First-principles data

amorphous Ga-Zn oxide (Ga:Zn = 1:2), Zn atom (bonded to 3 O and 1 H; to 4 O without the defect; 1.84 Å from the defect) at an O vacancy holding one H (charge +1; as H on metal; the missing O was bonded to 1 Ga and 3 Zn; nearest metals Ga at 1.8 Å, Zn at 2.3 Å, Zn at 2.4 Å, Zn at 2.5 Å and Zn at 3.6 Å) / LAK on r2SCAN geometries (remark: such values missed their lab check; a learned potential made the glass; the sign means little, as η is near 1) / quadrupole coupling C_Q of ⁶⁷Zn: -26.2 MHz
clean InAs(110), O atom (in OH; bonded to H, and to In of the surface) of the adsorbed product of the step H2O → OH* + H* (H2O dissociates at a bond to H), coverage 0.64 × 10¹⁴ cm⁻² / r2SCAN+rVV10 (remark: the product may have lower forms) / bond length O-H: 0.96 Å / bond length O-In (to the surface): 2.01 Å / height above the adsorbate-free surface's top heavy atom: 1.4 Å
Mo–O bond cleavage in MoO2(OH)-OMoO2OH (a cluster model of MoO3) by F⁻ in aqueous solution, 6 additional explicit water molecules, 1 M etchant, pathway in which the metal first binds the incoming group / ωB97M-V/C-PCM//B3LYP-D4 (remark: this method missed its lab check; no saddle was found, so a constrained structure stands in for it; includes the metal's uptake of water; the metal may hold too few waters; forms with a further bridge, which can be much lower, were left out) / Gibbs energy of the second transition state relative to the separated reactants (Mo-O breaks, 25 °C): -39.9 kJ/mol
amorphous 2:3:1 indium-gallium-zinc oxide, O atom (bonded to 3 Ga; 3.51 Å from the defect) at interstitial H (charge +1; as a hydroxyl; nearest metals Ga at 2.3 Å, In at 2.6 Å, In at 2.7 Å, In at 2.9 Å and In at 2.9 Å) / r²SCAN (remark: such values missed their lab check; a learned potential made the glass) / quadrupole coupling C_Q of ¹⁷O: 5.97 MHz / field-gradient asymmetry η: 0.32
θ-Al2O3, fluorine–fluorine defect pair (F_{O}–F_{O}), charge +1, spin 1/2, on the O site with 3 Al at a mean 1.83 Å and the O site with 3 Al at a mean 1.79 Å, about C1 symmetry, nucleus: Al with 3 O at 1.75 to 1.80 Å and 1 F at 1.98 Å, 2.71 Å from the atom with the most spin / r2SCAN on HSE06 geometries (remark: this charge is never the stable one) / quadrupole coupling eQVzz/h of ²⁷Al: 17.2 MHz / net spin on the atom (in its Voronoi cell): 0.236 electrons
AlHCl* → AlCl* + H* on the Al-terminated D0₂₃ ZrAl3(110) surface / rev-vdW-DF2 (remark: this method missed its lab check) / activation barrier from the adsorbed reactant: 0.27 eV
Cu (Fm-3m), solute Pd on the (111) surface, substitutional Pd on a first-layer Cu site at the base of the {100}-microfaceted (A) step of unreconstructed (557), terrace width 12.4 Å, Pd spacing 7.6 Å along the step / PBEsol / height above the unrelaxed step edge: -1.94 Å / offset from the unrelaxed step edge towards the lower terrace: 1.52 Å / shortest Pd-Cu distance: 2.53 Å
α-cristobalite SiO2(101) surface with 4.9 single silanol groups per nm², band of the antisymmetric N-C stretch of CH2 bonded to C and N (mixed with the rock of CH3 bonded to C; one mode per cell) at the reacting site after the step O-H* + SiMe3(NEt2) → O-SiMe2(NEt2)* + CH4, cell area 1.6 nm² / PBEsol (remark: such values missed their lab check in r2SCAN+rVV10; the product may have lower forms) / harmonic wavenumber: 1133 cm-1
clean RuO2(110) surface, ordered monolayer of the sulfonic acid C12H26O3S (R-SO3H → RSO3* + H*, R = dodecyl, H* on a surface anion) / r2SCAN+rVV10 on rev-vdW-DF2 geometries (remark: not checked against measurements; r2SCAN+rVV10's magnetism here may be an artefact; a small difference, which magnifies errors; at one density or more, without spin, though the layer may be magnetic) / reaction energy per added molecule (on going from 2.55 to 3.40 per nm², negative if favourable): -2.1 eV
amorphous 2:1:1 indium-gallium-zinc oxide, In atom (neighbours O at 2.12, 2.14, 2.15, 2.26 and 2.29 Å; H at 1.87 Å; nearest metal Zn at 2.86 Å; 1.87 Å from the defect) at an O vacancy holding one H (charge -1; as H on metal; the missing O was bonded to 3 In and 1 Zn; nearest metals In at 1.8 Å, In at 2.1 Å, Zn at 2.2 Å, In at 2.3 Å and Ga at 3.2 Å) / r2SCAN ΔSCF (remark: not checked against measurements; a learned potential made the glass; it may ionize in a larger cell; metals trap two of the electrons, and in HSE06 such forms are almost never as stable as charge +1; without the cell's charged background, about 0.2 eV higher per unit of positive charge) / core-level In 3d binding-energy shift (relative to its element's mean in the defect-free film): -0.57 eV
Al2O3/Al0.25Ga0.75N(0001) with N_O near the interface, 1.0 Å into amorphous Al2O3 from interface 1, Ga face (0001) of Al0.25Ga0.75N against Al2O3, site bonded to 2 Al + 1 Ga / HSE06 (remark: one site in one model) / net spin moment (charge state +2): 1 μB / length of the N atom's shortest bond, to O (charge state +2): 1.334 Å / intrinsic atomic orbital (IAO) charge of the N atom (charge state +2): -0.30 e / largest Hirshfeld spin of one atom, on N (charge state +2): 0.60 μB
amorphous Ga-Zn-O with Ga:Zn = 2:1, O atom (bonded to 2 Ga and 1 Zn; 2.75 Å from the defect) at an O vacancy (charge 0; the missing O was bonded to 2 Ga and 1 Zn; nearest metals Ga at 1.5 Å, Ga at 1.6 Å, Zn at 1.6 Å, Zn at 3.7 Å and Ga at 3.8 Å) / r²SCAN (remark: not checked against measurements; a learned potential made the glass; with the core hole its sign may differ) / initial-state O 1s binding-energy shift (relative to its element's mean in the defect-free film): -0.16 eV / initial-state O 1s binding-energy shift (relative to the same atom without the defect): 0.15 eV
Si-I, zinc–cobalt defect pair (Zn_{Si}–Co_{i}), charge -1, spin 1, about C3v symmetry, nucleus: Si with 4 Si at 2.34 to 2.37 Å, 4.44 Å from the atom with the most spin, mean of 6 alike / r2SCAN on HSE06 geometries / net spin on the atom (in its Voronoi cell): 0.011 electrons
clean GaAs(110), N atom (in FN; bonded to F, and to As and Ga of the surface) of reacted NF3 (split into FN (on As and Ga) and 2 × F (on Ga)), coverage 0.74 × 10¹⁴ cm⁻² / PBEsol ΔSCF on r2SCAN+rVV10 geometries (remark: its lab check passed, but had no case like this; other products may be lower; less sure, as electrons probably drifted into a level that the hole pulls down) / core-level N 1s binding energy (from the vacuum level of the adsorbate-free surface, calibrated to one measured line): 404.10 eV
amorphous 1:3:6 indium-gallium-zinc oxide, O atom (bonded to 1 In, 1 Ga and 1 Zn; 3.90 Å from the defect) at interstitial H (charge -1; as a hydroxyl; nearest metals Ga at 2.3 Å, Zn at 2.3 Å, Zn at 2.6 Å, Zn at 2.7 Å and Zn at 2.8 Å) / LAK on r2SCAN geometries (remark: such values missed their lab check; a learned potential made the glass; metals trap two of the electrons, and in HSE06 such forms are almost never as stable as charge +1) / quadrupole coupling C_Q of ¹⁷O: 5.64 MHz
hydrolysis of the Si–N bond in the SiCN cluster model Si(NH2)3-N(CH3)SiH3 by H2O in aqueous solution, model with 3 extra explicit waters, reacting associatively in pure water / r2SCAN-D4/SMD//B3LYP-D4 (remark: this method missed its lab check; in ωB97M-V/SMD it lies below a neighboring minimum, so is no barrier from that side) / Gibbs energy of the fourth transition state relative to the separated reactants (H transfer, 25 °C): 9.0 kJ/mol
a Ga vacancy near the interface of SiO2 on GaN(1-100), 1.5 Å into the GaN from interface 2, at a site bonded to 4 N / r²SCAN (remark: one site in one model; the same calculation in HSE06 missed its lab check) / effective correlation energy U (charge -1): 0.45 eV
MgO (Fm-3m), B on Mg's site next to Na on Mg's site, charge -1, spin 1/2, about Cs symmetry, nucleus: O with 5 Mg at 1.95 to 2.05 Å, 2.75 Å from the atom with the most spin, mean of 2 alike / HSE06 / principal ¹⁷O hyperfine value (smallest in size): -41.3 MHz / principal ¹⁷O hyperfine value (middle in size): -41.3 MHz / principal ¹⁷O hyperfine value (largest in size): -55.2 MHz / core-polarization part of the isotropic ¹⁷O hyperfine coupling: 2.87 MHz
AlEt3 adsorbed on fluorinated rutile TiO2(110), with 5.2 terminal F and 5.2 bridging F per nm², coverage 0.87 per nm², reacted: split into AlC2H5 (on F and O) and C4H10 (unbound), 2 Al-C bonds opened and 1 C-C bond formed / r2SCAN+rVV10 (remark: not checked against measurements; depends on the slab's thickness; counts from the monomer, though the vapour can be largely dimers; the surface is metastable, as it has a lower form; other products may be lower) / reactive adsorption energy from the gas (negative if exothermic): -5.22 eV
bare Ta(110) surface, ordered monolayer of the alkyne C10H18 (R-C≡CH → RCC* + ½ H2, R = octyl), 4.35 molecules/nm², 1 per cell / rev-vdW-DF2 (remark: this kind of calculation missed its lab check) / monolayer thickness (from the uncoated surface's top atom to the molecules', not counting H): 9.9 Å
one Nb atom on free-standing monolayer 1H-MoS2 with Re in place of one Mo, where it lands, in a periodic sheet of 81 atoms / r2SCAN+rVV10 / highest filled level relative to the vacuum (on the atom's side): -4.55 eV / lowest empty level relative to the vacuum (on the atom's side): -4.05 eV
short-circuited HfN(111)/Zn0.67Mg0.33O(0001)/HfN(111) capacitor with a wurtzite film and N-terminated electrodes, 8-cation-plane alloy slab with ordered zigzag chains of the minor cation, HfN in the NaCl structure epitaxially strained to the slab, atomically abrupt contacts, no domain walls / r2SCAN+rVV10 (remark: not checked against measurements; an electrode reconstructed; a band edge is near the Fermi level in r2SCAN+rVV10, so carriers may spill into the film) / out-of-plane electric field in the film (negative if it opposes the polarization): -3.7 MV/cm
amorphous In-Ga-Zn oxide (In:Ga:Zn = 1:2:1), Ga atom (bonded to 4 O; 3.40 Å from the defect) at interstitial H (charge +1; as a hydroxyl; nearest metals Ga at 2.5 Å, Zn at 2.5 Å, Zn at 2.6 Å, In at 2.8 Å and Ga at 3.0 Å) / r²SCAN (remark: not checked against measurements; a learned potential made the glass; without the cell's charged background, about 0.2 eV higher per unit of positive charge; with the core hole its sign may differ) / initial-state Ga 1s binding-energy shift (relative to its element's mean in the defect-free film): 0.32 eV / initial-state Ga 1s binding-energy shift (relative to the same atom without the defect): 0.11 eV
HfZrO4 (Pc), interstitial O, net spin 1 μB at charge -1 and 0 μB at charge -2 / r²SCAN (remark: one charge is never the lowest (negative U); from an extrapolated curve; such values missed their lab check) / relaxation energy (charge -1, from the geometry of charge -2): 1.18 eV / Huang Rhys factor (charge -1, from the geometry of charge -2): 36